Calculated properties

| Formula | Symmetry | System | Theory | Cell volume per atom [Å³ per atom] |
|---|---|---|---|---|
| Si3C2 | Cm | -1.6% uniaxial strain along [010] | PBE | 11.9 |
| TiZrCN | P4/mmm | +1.5% uniaxial strain along [100] | PBEsol | 11.2 |